{"formula": "amorphous SiO2 surface bearing 4.1 OH groups per nm²", "case": "reaction [C2H3O2]* + Ru(dmbd)(CO)3 → [C2H3O2]Ru(dmbd)(CO)2* + CO (Ru(dmbd)(CO)3 = tricarbonyl(2,3-dimethylbutadiene)ruthenium) at a full inhibitor layer of acetic acid (bound by AcOH + OH* → C2H3O2* + H2O; 3.4 per nm²), 1.45 nm² cell, gas at 10 Pa", "xc": "transition-state theory on rev-vdW-DF2//r2SCAN+rVV10", "remark": "not checked against measurements; an unconfirmed saddle; one patch of a glass that a learned potential made; the slab has a lower form; with estimated vibrations", "Arrhenius parameter E_a for the rate constant from the adsorbed state at 250 °C [eV]": 1.64, "log10 of the surface reaction rate constant relative to the adsorbed state, k in s⁻¹, T = 250 °C": -1.6, "base-10 logarithm of the reverse rate coefficient in s⁻¹ at 250 °C": 9.2, "log10 of the reaction probability at 250 °C": -15.0}